Calculated properties

compound & case & functional & remark & Si 2p3/2 BE (vs. E_vac of the adsorbate-free surface, one-point calibration to experiment) [eV] & Si 2p3/2 chemical shift referenced to the substrate's own Si 2p3/2 line [eV] & initial-state contribution to the Si 2p3/2 core-level shift relative to the substrate peak [eV] & final-state component of the Si 2p3/2 CLS (referenced to the substrate line) [eV] \\
\hline
am-SiO2 with a surface F concentration of 4.1 at./nm² & surface Si atom (bonded to 3 O, and to Cl of the adsorbate; 3.4 Å below the adsorbate-free surface's top heavy atom) beside reacted BCl3 (split into BCl2 (on O) and Cl (on Si)), θ = 0.69 nm⁻² & r²SCAN ΔSCF on r²SCAN+rVV10 geometries & its lab check passed, but had no case like this; one small patch, and a learned potential made the glass; the surface is metastable, as it has a lower form; other products may be lower & 109.41 & -0.10 & 0.12 & -0.22 \\